Simulation summary

BN (F-43m), C on B's site next to Si on B's site, charge +1, spin 1/2, about Cs symmetry, nucleus: B with 4 N at 1.54 to 1.60 Å, 2.59 Å from the atom with the most spin, mean of 2 alike | PBEsol on HSE06 geometries (remark: this charge is never the stable one) | ¹¹B isotropic HFCC 4.35 MHz | dipolar hyperfine coupling T of ¹¹B (A∥ = a_iso + 2T) 1.18 MHz | ¹¹B nuclear quadrupole coupling eQV_zz/h -0.56 MHz | atomic spin population (Voronoi partitioning) 0.011 electrons